Computed values

compound	symmetry	case	method	remark	apparent carrier density from the size of the mean Hall coefficient at 295 K [×10²² cm⁻³]	Hall mobility at 295 K per nm of mean free path [cm²/(V s)]
Sc3Rh5B2	P4/mbm	geometry optimized at the r²SCAN level	r²SCAN + Boltzmann transport with a constant mean free path	this method missed its lab check; so anisotropic that a polycrystal's value can lie far from the mean	0.606	5.87
bcc Mg	-	geometry optimized at the r²SCAN level	r²SCAN + Boltzmann transport with a constant mean free path	this method missed its lab check; the lattice has imaginary phonons at 295 K in one or more functionals; the bands' parts of the mean Hall coefficient nearly cancel, so unequal scattering could change even its sign	11.0	0.626
TaNiP	Pnma	r2SCAN structure, axes b < a < c	r²SCAN + Boltzmann transport with a constant mean free path	this method missed its lab check; the bands' parts of the mean Hall coefficient nearly cancel, so unequal scattering could change even its sign	0.492	2.99
Pd5SnSi	P4/mmm	r2SCAN structure	LAK + Boltzmann transport with a constant mean free path	the same calculation in r2SCAN missed its lab check	1.64	1.44
La2Rh3Si5	Ibam	r²SCAN geometry, c < a < b setting	LAK + Boltzmann transport with a constant mean free path	the same calculation in r2SCAN missed its lab check	1.40	1.75
LaRhGe3	I4mm	geometry optimized at the r²SCAN level	r²SCAN + Boltzmann transport with a constant mean free path	this method missed its lab check; the bands' parts of the mean Hall coefficient nearly cancel, so unequal scattering could change even its sign	3.31	0.964
HfGeTe	P4/nmm	r2SCAN structure	r²SCAN + Boltzmann transport with a constant mean free path	this method missed its lab check; so anisotropic that a polycrystal's value can lie far from the mean	0.717	2.89
ScNi	Pm-3m	r2SCAN structure	LAK + Boltzmann transport with a constant mean free path	the same calculation in r2SCAN missed its lab check	20.0	0.437
GaTa4Se8	F-43m	geometry optimized at the r²SCAN level	LAK + Boltzmann transport with a constant mean free path	the same calculation in r2SCAN missed its lab check	0.530	2.48
Li2PdH2	I4/mmm	geometry optimized at the r²SCAN level	HSE06 + Boltzmann transport with a constant mean free path	the same calculation in r2SCAN missed its lab check; so anisotropic that a polycrystal's value can lie far from the mean	0.947	1.69
LaNi	Cmcm	r2SCAN structure, axes a < c < b	PBEsol + Boltzmann transport with a constant mean free path	the same calculation in r2SCAN missed its lab check; so anisotropic that a polycrystal's value can lie far from the mean	6.30	0.828
Li	Fm-3m	geometry optimized at the r²SCAN level	PBEsol + Boltzmann transport with a constant mean free path	the same calculation in r2SCAN missed its lab check	5.32	1.21
ScPt2Si	Cmcm	after r2SCAN structural relaxation, unit cell with a < c < b	LAK + Boltzmann transport with a constant mean free path	the same calculation in r2SCAN missed its lab check; so anisotropic that a polycrystal's value can lie far from the mean	10.1	0.277
HfGa	Pbcm	structure relaxed with r2SCAN, axes chosen so that a > b > c	HSE06 + Boltzmann transport with a constant mean free path	the same calculation in r2SCAN missed its lab check; so anisotropic that a polycrystal's value can lie far from the mean	1.72	1.17
YRh3Si2	Imma	r²SCAN geometry, c < a < b setting	PBEsol + Boltzmann transport with a constant mean free path	the same calculation in r2SCAN missed its lab check; so anisotropic that a polycrystal's value can lie far from the mean	0.399	4.31
Pt2Al3	P-3m1	r2SCAN structure	r²SCAN + Boltzmann transport with a constant mean free path	this method missed its lab check	1.43	2.53